DFT results

Q: What does r²SCAN give for Zr₆Cu₇Zn₁₆ in No. 225?
A: The formation energy per atom is -0.28 eV/atom.